Relaxed structures from a DFT study of N2H4 adsorbed on Ru(0001) precovered with 11.8 F per nm²

They can include metastable forms and reference structures, such as a clean host or a free molecule. Learned potentials proposed many of the starting structures, and made any amorphous part.

A slab (F12H4N2Ru64), relaxed in rev-vdW-DF2 with the first 32 atoms held:
82
Lattice="10.8425 0 0 -5.4212 9.3898 0 0 0 22.5" pbc="T T F"
Ru 0 1.565 6
Ru 2.711 1.565 6
Ru 5.421 1.565 6
Ru 8.132 1.565 6
Ru -1.355 3.912 6
Ru 1.355 3.912 6
Ru 4.066 3.912 6
Ru 6.777 3.912 6
Ru -2.711 6.26 6
Ru 0 6.26 6
Ru 2.711 6.26 6
Ru 5.421 6.26 6
Ru -4.066 8.607 6
Ru -1.355 8.607 6
Ru 1.355 8.607 6
Ru 4.066 8.607 6
Ru 1.355 0.783 8.138
Ru 4.066 0.783 8.138
Ru 6.777 0.783 8.138
Ru 9.487 0.783 8.138
Ru 0 3.13 8.138
Ru 2.711 3.13 8.138
Ru 5.421 3.13 8.138
Ru 8.132 3.13 8.138
Ru -1.355 5.477 8.138
Ru 1.355 5.477 8.138
Ru 4.066 5.477 8.138
Ru 6.777 5.477 8.138
Ru -2.711 7.825 8.138
Ru 0 7.825 8.138
Ru 2.711 7.825 8.138
Ru 5.421 7.825 8.138
Ru -1.353 8.62 10.237
Ru 0.003 1.569 10.286
Ru 2.702 1.569 10.277
Ru 5.434 1.57 10.277
Ru 8.132 1.568 10.285
Ru -1.353 3.889 10.304
Ru 1.353 3.906 10.276
Ru 4.068 3.895 10.311
Ru 6.783 3.905 10.276
Ru -2.701 6.244 10.254
Ru -0.003 6.244 10.254
Ru 2.713 6.246 10.259
Ru 5.425 6.246 10.261
Ru -4.065 8.601 10.267
Ru 1.356 8.601 10.267
Ru 4.067 8.618 10.252
Ru 1.364 0.701 12.332
Ru 6.763 0.702 12.334
Ru 9.485 0.711 12.323
Ru 4.066 0.807 12.306
Ru -1.354 5.482 12.313
Ru 1.341 5.535 12.319
Ru 4.064 5.546 12.319
Ru 6.795 5.536 12.319
Ru -2.659 7.824 12.288
Ru -0.052 7.827 12.291
Ru 2.74 7.788 12.276
Ru 5.393 7.796 12.273
Ru 0.072 3.094 12.425
Ru 2.585 3.109 12.368
Ru 5.55 3.102 12.373
Ru 8.062 3.097 12.422
F 4.076 3.849 13.756
F -1.356 2.966 13.915
F 4.048 7.013 13.928
F 1.379 3.063 14.053
F 6.758 3.065 14.055
F 1.369 0.431 14.246
F 6.755 0.433 14.248
F 9.485 0.36 14.19
F 4.061 1.035 14.237
F -1.357 5.409 14.249
F 1.416 5.784 14.232
F 6.706 5.79 14.231
N -2.093 7.869 14.364
N -0.635 7.869 14.368
H -2.447 7.011 14.82
H -0.287 7.01 14.827
H -2.462 8.741 14.785
H -0.271 8.74 14.793

A slab (F12H4N2Ru64), relaxed in rev-vdW-DF2 with the first 32 atoms held:
82
Lattice="10.8425 0 0 -5.4212 9.3898 0 0 0 22.5" pbc="T T F"
Ru 0 1.565 6
Ru 2.711 1.565 6
Ru 5.421 1.565 6
Ru 8.132 1.565 6
Ru -1.355 3.912 6
Ru 1.355 3.912 6
Ru 4.066 3.912 6
Ru 6.777 3.912 6
Ru -2.711 6.26 6
Ru 0 6.26 6
Ru 2.711 6.26 6
Ru 5.421 6.26 6
Ru -4.066 8.607 6
Ru -1.355 8.607 6
Ru 1.355 8.607 6
Ru 4.066 8.607 6
Ru 1.355 0.783 8.138
Ru 4.066 0.783 8.138
Ru 6.777 0.783 8.138
Ru 9.487 0.783 8.138
Ru 0 3.13 8.138
Ru 2.711 3.13 8.138
Ru 5.421 3.13 8.138
Ru 8.132 3.13 8.138
Ru -1.355 5.477 8.138
Ru 1.355 5.477 8.138
Ru 4.066 5.477 8.138
Ru 6.777 5.477 8.138
Ru -2.711 7.825 8.138
Ru 0 7.825 8.138
Ru 2.711 7.825 8.138
Ru 5.421 7.825 8.138
Ru -2.705 6.243 10.25
Ru -4.069 8.611 10.249
Ru -1.36 8.606 10.241
Ru -0.003 1.563 10.29
Ru 2.719 1.581 10.282
Ru 5.426 1.572 10.266
Ru 8.149 1.57 10.273
Ru -1.352 3.907 10.272
Ru 1.363 3.909 10.31
Ru 4.062 3.908 10.28
Ru 6.777 3.906 10.319
Ru 0.012 6.244 10.253
Ru 2.712 6.252 10.266
Ru 5.427 6.253 10.27
Ru 1.37 8.611 10.251
Ru 4.06 8.604 10.286
Ru -2.75 7.777 12.25
Ru 1.422 0.737 12.317
Ru 4.103 0.701 12.303
Ru 6.783 0.793 12.308
Ru 8.257 3.073 12.344
Ru -1.339 5.493 12.317
Ru 1.345 5.523 12.336
Ru 4.071 5.516 12.336
Ru 6.793 5.572 12.335
Ru -0.031 7.837 12.268
Ru 2.656 7.828 12.327
Ru 5.419 7.849 12.306
Ru 9.505 0.76 12.396
Ru -0.001 3.117 12.357
Ru 2.776 3.095 12.446
Ru 5.311 3.095 12.357
F 6.824 3.869 13.744
F 9.394 2.354 13.983
F 1.335 3.094 13.951
F -3.693 7.022 13.98
F 4.78 8.952 13.975
F 4.126 2.839 14.082
F 1.724 0.52 14.237
F -1.433 5.553 14.247
F 1.282 5.601 14.23
F 4.234 5.569 14.225
F 2.488 7.891 14.238
F 6.812 0.991 14.252
N 4.375 0.055 14.387
N -0.304 8.194 14.354
H -0.815 7.409 14.798
H 0.643 8.309 14.768
H -1.991 9.35 14.807
H 4.941 0.772 14.867

A slab (F12H4N2Ru64), relaxed in rev-vdW-DF2 with the first 32 atoms held:
82
Lattice="10.8425 0 0 -5.4212 9.3898 0 0 0 22.5" pbc="T T F"
Ru 0 1.565 6
Ru 2.711 1.565 6
Ru 5.421 1.565 6
Ru 8.132 1.565 6
Ru -1.355 3.912 6
Ru 1.355 3.912 6
Ru 4.066 3.912 6
Ru 6.777 3.912 6
Ru -2.711 6.26 6
Ru 0 6.26 6
Ru 2.711 6.26 6
Ru 5.421 6.26 6
Ru -4.066 8.607 6
Ru -1.355 8.607 6
Ru 1.355 8.607 6
Ru 4.066 8.607 6
Ru 1.355 0.783 8.138
Ru 4.066 0.783 8.138
Ru 6.777 0.783 8.138
Ru 9.487 0.783 8.138
Ru 0 3.13 8.138
Ru 2.711 3.13 8.138
Ru 5.421 3.13 8.138
Ru 8.132 3.13 8.138
Ru -1.355 5.477 8.138
Ru 1.355 5.477 8.138
Ru 4.066 5.477 8.138
Ru 6.777 5.477 8.138
Ru -2.711 7.825 8.138
Ru 0 7.825 8.138
Ru 2.711 7.825 8.138
Ru 5.421 7.825 8.138
Ru -1.369 8.602 10.246
Ru -0.001 1.565 10.274
Ru 2.715 1.574 10.267
Ru 5.428 1.574 10.273
Ru 8.145 1.569 10.276
Ru -1.355 3.913 10.273
Ru 1.349 3.908 10.325
Ru 4.07 3.901 10.27
Ru 6.774 3.909 10.293
Ru 0.006 6.247 10.264
Ru -2.707 6.251 10.252
Ru 2.705 6.256 10.27
Ru 5.432 6.25 10.264
Ru -4.066 8.608 10.255
Ru 1.364 8.598 10.259
Ru 4.055 8.607 10.285
Ru 4.077 0.723 12.3
Ru 6.795 0.737 12.305
Ru 1.384 0.786 12.32
Ru -0.124 3.066 12.345
Ru 8.111 3.131 12.337
Ru -1.359 5.498 12.329
Ru 4.093 5.491 12.312
Ru 6.776 5.509 12.319
Ru -2.762 7.822 12.292
Ru -0.052 7.85 12.284
Ru 5.417 7.838 12.288
Ru 9.515 0.815 12.351
Ru 2.826 3.087 12.356
Ru 5.384 3.099 12.435
Ru 1.367 5.587 12.364
Ru 2.659 7.761 12.355
F 1.288 3.89 13.724
F 4.089 8.62 13.859
F -1.22 2.265 13.985
F 6.797 3.081 13.97
F 4.031 2.891 14.081
F 1.778 6.789 14.063
F 6.988 0.551 14.249
F 1.423 0.932 14.244
F 4.068 5.562 14.203
F 6.721 5.581 14.201
F -2.965 7.827 14.228
F -1.223 5.508 14.254
N 4.327 0.191 14.383
N -0.426 8.29 14.367
H 3.388 0.097 14.807
H -1.038 7.564 14.777
H 0.486 8.366 14.842
H 4.916 0.879 14.873
